Calculated properties

h-FeLuO<sub>3</sub> (P6<sub>3</sub>cm) (ε_[0001] = -0.8%, uniaxial) was studied in GGA-PBE, where its lattice parameter a equals 6.065 Å, its length of lattice vector c equals 11.30 Å, its ρ equals 7.714 g/cm^3, its avg. NN distance r<sub>NN</sub> equals 1.984 Å, its shortest center-to-vertex distance in the Lu coordination polyhedron equals 2.224 Å and its d<sub>max</sub> from Lu to its first coordination shell equals 2.344 Å. In the lab, unstrained FeLuO3 (Pnma) shows a density of 8.46 g/cm³ (single crystal, X-ray density, X-ray diffraction). In the lab, unstrained FeLuO3 (hexagonal, P63cm) shows a = 5.993, c = 11.634 Å.
CGeSi<sub>2</sub> (Pmn2<sub>1</sub>) ((001)-plane biaxial strain: +0.75%) was studied in GGA-PBEsol, where its lattice parameter a equals 3.403 Å, its b equals 7.231 Å, its length of lattice vector c equals 4.845 Å, its ρ equals 3.922 g/cm^3, its avg. NN distance r<sub>NN</sub> equals 2.023 Å and its shortest center-to-vertex distance in the C coordination polyhedron equals 1.917 Å.
AlTa (Cmmm) was studied in r²SCAN (remark: doubtful: the result may have an error that comes from the set-up or the analysis), where its average first-shell bond length around the Ta site equals 2.913 Å.
GeO<sub>8</sub>Si<sub>2</sub>Zr (P3m1) was studied in r²SCAN, where its ρ equals 2.304 g/cm^3, its avg. NN distance r<sub>NN</sub> equals 1.655 Å, its lattice parameter a equals 5.565 Å, its length of lattice vector c equals 9.351 Å and its Zr-site bond length averaged over the 4 nearest neighbours equals 1.929 Å.